We ran hybrid DFT (HSE06) on trigonal Ag$_{2}$BaMgO$_{8}$V$_{2}$ [P-3, no. 147] (+1.5% uniaxial strain along [1-100]) and found that its a is 5.573 Å, its cell parameter along the c axis is 7.232 Å, its density is 5.238 g/cm^3, its average distance from each atom to its closest neighbor is 1.902 Å, its distance from vanadium to the closest atom in its first coordination shell is 1.661 Å and its longest V–neighbour distance in the first coordination sphere is 1.722 Å. When TaNbSi4 [Cm] is calculated with DFT (r2SCAN), the a is 9.428 Å, the lattice constant b is 2.787 Å, the cell parameter along the c axis is 8.208 Å, the density is 6.579 g/cm^3, the average distance from each atom to its closest neighbor is 2.577 Å and the β (conventional cell) is 115.3 degrees.